Computed values

Ag2PdAuSn2 (P4/nmm) (on the lattice of Cu2PdAuSn2) was studied in r2SCAN, where its average nearest-neighbor distance ⟨dNN⟩ equals 2.607 Å and its ⟨dNN⟩ (Ag site, 12-fold coordination) equals 2.822 Å.

SrCuZnAs2 (C2) was studied in r2SCAN, where its DOS near EF (about ±0.4 eV) equals 0.348 states/eV per atom and its relative energy E_rel (reference: I-4m2 ordering) equals -0.303 meV atom⁻¹.

Sc3VRu4 (R-3m) was studied in PBEsol, where its volume equals 15 A^3/atom.

Within MACE-MPA-0 (machine-learned potential), B2 PdAl (Pm-3m) is found to have a volume of 14 A^3/atom.

Within PET-OMAD-S (machine-learned potential), Cu3AgZn2Si2Se8 (C2) is found to have an arithmetic mean of the Voigt and Reuss shear moduli of 25.83 GPa, an aggregate Young's modulus Y (VRH) of 68.78 GPa, a Poisson's ratio (Voigt–Reuss–Hill average) of 0.331, a polycrystalline longitudinal elastic wave velocity vl of 4.348 km/s, a polycrystalline transverse sound velocity of 2.184 km/s and a θD from elastic constants of 262.6 K.

Within PBEsol, In5Ga2AsSb6 (R3m) is found to have a volume of 32 A^3/atom.

Within PET-OMat-S (machine-learned potential), Cd3STe2 (Imm2) (on the lattice of Hg3STe2) is found to have a bulk elastic modulus of 35 GPa.

Mn4FePtNi4 (P4mm) was studied in HISS, where its DOS near EF (about ±0.2 eV) equals 0.194 states/eV per atom, its spin polarisation in the vicinity of the Fermi level equals 14.74 % and its largest local magnetic moment (spin contribution) equals 4.180 Bohr magnetons.